Q: What does HSE give for O vacancy with 2 added F atoms near the amorphous HfO₂/amorphous In₂O₃ interface (0.6 Å deep in a-In₂O₃, measured from interface 1) (remark: one site in one model; shallow levels aren't counted)?
A: The equilibrium charge state for EF = E_VBM of a-In₂O₃ is 2 e and the q(EF = E_CBM), a-In₂O₃ is 0.00 e.